{"compound": "enargite Cu3AsS4", "experimental value": "Cu3AsS4 (phase not stated): Young's modulus = 132 GPa (298 K), shear modulus = 47.5 GPa (298 K, ultrasound)", "method": "HSE", "Young's modulus (Y) [GPa]": 88.1, "shear modulus [GPa]": 34, "bulk modulus [GPa]": 73, "Ranganathan–Ostoja-Starzewski index of elastic anisotropy": 0.26}
{"compound": "ordered Mg0.125Zn0.875Se", "space_group": "F-43m", "method": "HSE", "Young's modulus (Y) [GPa]": 70.3, "shear modulus [GPa]": 27, "bulk modulus [GPa]": 60}